Calculated properties

Within r²SCAN, LiBa3Tc2O9 (space group P-3m1) is found to have a ⟨V_Bader⟩(Li) of 3.2 Å³, a ⟨V_Bader⟩(Ba) of 21.1 Å³, a ⟨V_Bader⟩(Tc) of 9.2 Å³ and a ⟨V_Bader⟩(O) of 12.6 Å³. Y2Cu3Ga (space group Imm2) was studied in r²SCAN, where its orbital-resolved DOS at EF for Y 4d (eV⁻¹ per Y atom) equals 1.10, its orbital-resolved DOS at EF for Cu 3d (eV⁻¹ per Cu atom) equals 0.13, its orbital-resolved DOS at EF for Ga 4s (eV⁻¹ per Ga atom) equals 0.032 and its orbital-resolved DOS at EF for Ga 4p (eV⁻¹ per Ga atom) equals 0.84. Within r2SCAN+U, K2TaWO6 (space group Fm-3m) is found to have a 2p-projected electron count per O site in the occupied bands of 4.9 and a centroid of the occupied O 2p PDOS (EF = 0) of -5.20 eV. Sr3HfRuO7 (space group I4mm) was studied in r²SCAN, where its formation energy from the elements equals -2.9 eV/atom. Ca2LaAu6 (space group P6/mmm) was studied in r²SCAN, where its shear modulus μ equals 14.4 GPa, its Young's modulus of elasticity equals 40.6 GPa, its Poisson ratio equals 0.41, its density equals 11.1 g cm⁻³, its bulk modulus (K) equals 60.9 GPa and its universal anisotropy equals 2.7. Within r2SCAN+rVV10 shifted to the HSE06 gap, C24H26N4 (space group P-1) is found to have a direct absorption edge (α = 1 μm⁻¹) of 3.46 eV, a calculated excess of the optical onset over the energy gap of 0.03 eV, a direct absorption edge (α = 10 μm⁻¹) of 4.19 eV, a direct contribution to the absorption coefficient at 589 nm of 0.00 per μm and a photovoltaic efficiency limit of a 0.5 μm film from direct optical transitions of 0.7 %. Within r²SCAN, MoPd3Pt4 (space group I4/mmm) is found to have an on-site magnetic moment m_Mo of 0.39 μB. Within r²SCAN, La2Pd4InSb3 (space group P-4m2) is found to have a Vzz at the La nucleus of -4.33 ×10²¹ V/m², a ηQ(La) of 0.92, a La quadrupolar coupling constant CQ (absolute value) of 21.6 MHz, a highest nuclear quadrupole resonance frequency of lanthanum of 4.21 MHz, a Vzz at the In nucleus of -11.6 ×10²¹ V/m² and a ηQ(In) of 0.00. Within r2SCAN+rVV10, CsKTl2I4 (space group P2/m) is found to have a formation energy relative to the convex hull of 40 meV per atom, an atomisation energy per atom of 2.72 eV/atom, a density of 4.91 g cm⁻³ and a DFT+SOC formation energy of -1.146 eV/atom. Y5AuAl4 (space group P4/mmm) was studied in r²SCAN, where its shear modulus μ equals 35.6 GPa, its Young's modulus of elasticity equals 91.5 GPa, its Poisson ratio equals 0.28, its density equals 5.32 g cm⁻³, its bulk modulus (K) equals 70.5 GPa and its universal anisotropy equals 2.2. Within r²SCAN, Zr2CoAl3 (space group R-3m) is found to have an average Zr Bader charge of 1.15 e, an average Co Bader charge of -1.78 e and an average Al Bader charge of -0.17 e. Within r²SCAN, rhombohedral LaAlO3 (space group R-3c) is found to have a ⟨V_Bader⟩(La) of 16.5 Å³, a ⟨V_Bader⟩(Al) of 3.1 Å³ and a ⟨V_Bader⟩(O) of 11.6 Å³. LiBaTe2 (space group P4/nmm) was studied in r2SCAN+rVV10, where its N(EF) equals 0.12 per eV per atom. Li2Tl2USe4 (space group C2/m) was studied in HSE06, where its calculated Eg (direct) equals 2.49 eV. Within r²SCAN, HfIr6Ga5 (space group Immm) is found to have an intensity reflection coefficient at 450 nm of 45 %, an intensity reflection coefficient at 550 nm of 49 %, an intensity reflection coefficient at 633 nm of 52 % and an intensity reflection coefficient at 650 nm of 53 %. Within r2SCAN+rVV10, KUAu2Sb2 (space group P-3m1) is found to have a 5d-projected electron count per Au site in the occupied bands of 9.6, a centroid of the occupied Au 5d PDOS (EF = 0) of -5.04 eV, a 5s-projected electron count per Sb site in the occupied bands of 1.6, a centroid of the occupied Sb 5s PDOS (EF = 0) of -9.45 eV, a 5p-projected electron count per Sb site in the occupied bands of 3.9 and a centroid of the occupied Sb 5p PDOS (EF = 0) of -2.66 eV.